| crystal | symmetry | method | formation energy [eV/atom] |
|---|---|---|---|
| FeLi₂S₂O₈ | P2₁/c | PBE+U | -2.11 |